DFT results

| compound | case | functional | remark | shift of the onset of the O K-edge absorption (relative to the same atom without the defect) [eV] | shift of the centroid of the O K-edge absorption (relative to the same atom without the defect) [eV] |
|---|---|---|---|---|---|
| glassy InGaZnO<sub>4</sub> | O atom (neighbours Ga at 1.86 Å (which has 4 O), Zn at 2.02 Å (4 O), In at 2.19 Å (5 O), In at 2.26 Å (6 O); 2.57 Å from the defect) at an O vacancy (charge 0; the missing O was bonded to 2 In, 1 Ga and 1 Zn; nearest metals In at 2.1 Å, Zn at 2.2 Å, In at 2.3 Å, Ga at 2.4 Å and Zn at 3.3 Å) | r2SCAN with half a core hole | such values missed their lab check; a learned potential made the glass | -0.29 | -0.13 |